Calculated properties

1. bare (110) face of tungsten, reaction Mo(CO)6 → Mo(CO)5* + CO* at a full inhibitor layer of pyridine (bound by pyridine → C5H4N* + ½ H2; 4.7 per nm²), less one molecule per cell,, lateral cell area: 1.48 nm²: optB88-vdW//r2SCAN+rVV10 (remark: not checked against measurements; from a constrained structure, not a true saddle; other bonds change too; the inhibitors move aside, over an unknown barrier; the top may be a constrained point on the way into the layer) transition-state energy relative to the separated reactants -0.31 eV, TS energy on the inhibited surface relative to that on the uninhibited surface, each at its best site 4.19 eV
2. Lu- and Nb-codoped o-ZrO<sub>2</sub> (Pca2₁), Lu at 3.12% and Nb at 3.12% of the cation sublattice, fully relaxed, single Zr<sub>30</sub>LuNbO<sub>64</sub> SQS: r2SCAN+rVV10 effective coordination number (ECN) of O 3.4, mean bond distance of O to its bonded neighbours 2.142 Å
3. gaseous Sb(SiH3)⁻, doublet, anion of: (silyl)antimony: ωB97X-D3(BJ) Sb–Si distance 2.489 Å
4. Si–Si bond scission by HF<sub>2</sub>⁻ in water for the silicon model cluster SiH<sub>2</sub>(OH)–SiH<sub>2</sub>SiH<sub>3</sub>, microsolvated by 3 extra waters, 1 mol/L etchant, associative route: B3LYP-D4/C-PCM (remark: this method missed its lab check) Gibbs free energy rise ΔG (25 °C, between the two barrier-defining points of ωB97M-V) 80.0 kJ/mol